Within DFT (r2SCAN), monoclinic Rh2IrAl8 [Cm] is found to have a mean Bader charge (Rh) of -4.00 e, a mean Bader charge (Ir) of -4.67 e and a mean Bader charge (Al) of 1.59 e.
monoclinic Sr3MgRu2O9 [P21/c] was studied in DFT (r2SCAN), where its electron mass (along b) equals 2.2 m_e, its electron mass (at 5° from c) equals 2.8 m_e and its electron mass (at 5° from the normal to the bc plane) equals 11 m_e.
C14 MgCo2 was studied in DFT (r2SCAN), where its states at the Fermi level per eV per atom of its element (Co 3d) equals 0.92.
rhombohedral PbTi4S8 [R-3m] was studied in DFT (r2SCAN), where its net spin moment (with spin-orbit coupling) equals 1.04 μB per formula unit.